uncovered TiN(100) compared with amorphous Al2O3 having an OH density of 7.2 nm⁻², initial uptake of bis(cyclopentadienyl)dihydridomolybdenum with no inhibitor, precursor at 10 Pa | transition-state theory on rev-vdW-DF2//r²SCAN+rVV10 (no better than guessing on published processes) (remark: this method missed its lab check on sticking probabilities; first steps on ideal surfaces, not a film's selectivity; one patch of a glass that a learned potential made; the slab has a lower form; this approach missed its lab check on selectivity; uptake on TiN(100) may be too high) | decades of uptake selectivity, TiN(100) over Al2O3, at 150 °C 12.2 | decades of uptake selectivity, TiN(100) over Al2O3, at 250 °C 10.7